scission of surface-bound CHCHCHCCCHO into surface-bound CHCCCHO and C2H2 on Mo(110) | r²SCAN+rVV10//rev-vdW-DF2 (remark: not checked against measurements) | reaction energy with each species adsorbed separately: -1.11 eV